First-principles data

MoP (space group P-6m2), free-standing 0.48 nm thick (0001) film, 3-atomic-layer slab with two Mo-terminated surfaces / PBEsol + non-self-consistent spin-orbit coupling on rescaled r²SCAN geometries / g(EF), electronic density of states per atom at the Fermi level: 0.815 states/(eV atom)
Mo (space group Im-3m), free-standing 3.94 nm thick (100) film, 25 ML thick / r2SCAN / g(EF), electronic density of states per atom at the Fermi level: 0.588 states/(eV atom)
RuAl (space group Pm-3m), free-standing 1.05 nm thick (110) film, 5 atomic planes, ordered array of 7.9 Cl adatoms per nm² on the upper surface / PBEsol on rescaled r²SCAN geometries (remark: functionals differ widely on its moments) / DOS(EF) normalised by the number of atoms in the conductor: 0.998 states/(eV atom)
Pd2Si (space group P-62m), randomly placed Pd atoms on Si sites, Si-site fraction 10%, overall site fraction 3.2/100 / PBEsol (remark: many defects may have changed form on relaxing) / g(EF), electronic density of states per atom at the Fermi level: 0.33 states/(eV atom)
Al3Sc (space group Pm-3m), free-standing 1.02 nm thick (100) film, 5 atomic layers, both faces Al-terminated, with 6 N atoms/nm² adsorbed in an ordered layer on the top face / RPBE on rescaled r²SCAN geometries / DOS(EF) normalised by the number of atoms in the conductor: 0.326 states/(eV atom)
Rh (space group Fm-3m), randomly placed interstitial C atoms, 12.0 defects per 100 lattice sites / LDA on PBEsol geometries / g(EF), electronic density of states per atom at the Fermi level: 1.4 states/(eV atom)
CoSi (space group P2_13), free-standing 0.43 nm diameter [100] nanowire, wire stoichiometry Co3Si3, 6 atoms in the 1D unit cell / r2SCAN (remark: partly reconstructed from the ideal cut; magnetic here, unlike the bulk, perhaps spuriously; functionals differ widely on its moments) / g(EF), electronic density of states per atom at the Fermi level: 0.426 states/(eV atom)
Ru2Al3 (space group I4/mmm), randomly placed Ru atoms on Al sites, Al-site fraction 5%, overall site fraction 3.0/100 / r²SCAN on PBEsol geometries (remark: run without spin, though such a defect may be magnetic) / g(EF), electronic density of states per atom at the Fermi level: 0.36 states/(eV atom)
Nb (space group Im-3m), free-standing 1.73 nm diameter [111] nanowire, 37 atoms per period / RPBE on rescaled r²SCAN geometries (remark: functionals differ widely on its moments; its moments gain little, and may vanish with more k-points) / g(EF), electronic density of states per atom at the Fermi level: 1.19 states/(eV atom)
Pt (space group Fm-3m), free-standing 1.72 nm diameter [110] nanowire, 43 atoms per period / RPBE on rescaled PBEsol geometries / g(EF), electronic density of states per atom at the Fermi level: 2.03 states/(eV atom)
CoAl (space group Pm-3m), free-standing 2.4 nm thick (110) film, 12 ML thick / r²SCAN on rescaled PBEsol geometries / g(EF), electronic density of states per atom at the Fermi level: 0.355 states/(eV atom)
Os2Al3 (space group I4/mmm), antisite disorder, long-range order parameter 0.00, where 1 is ordered and 0 random, begun with parallel moments / r²SCAN on PBEsol geometries (remark: the lattice partly rebuilt itself on relaxing; a cell changed shape, which a film might not allow; this functional tends to overestimate metals' moments) / g(EF), electronic density of states per atom at the Fermi level: 0.40 states/(eV atom) / energy per atom relative to the perfect crystal: 0.345 eV per atom
amorphous AuAl2, melt-quenched / r²SCAN on PBEsol geometries (remark: a learned potential made the glass) / electronic DOS N(εF) per atom: 0.29 states/(eV atom) / energy above the Fm-3m crystal: 0.264 eV/atom
Ir (space group Fm-3m), randomly placed P atoms on Ir sites, 5.8 defects per 100 lattice sites / r²SCAN on PBEsol geometries / g(EF), electronic density of states per atom at the Fermi level: 0.86 states/(eV atom)
TaAs (space group I4_1md), free-standing 0.8 nm diameter [110] nanowire, wire stoichiometry Ta7As7, 14 atoms in the 1D unit cell / PBEsol on rescaled r²SCAN geometries (remark: partly reconstructed from the ideal cut) / g(EF), electronic density of states per atom at the Fermi level: 0.162 states/(eV atom)
IrAl (space group Pm-3m), randomly placed interstitial N atoms, 2.8 per 100 lattice sites, begun on the site that a learned potential chose / LDA on PBEsol geometries (remark: the interstitials may not be on their most stable site; many interstitials left their starting site) / g(EF), electronic density of states per atom at the Fermi level: 0.19 states/(eV atom)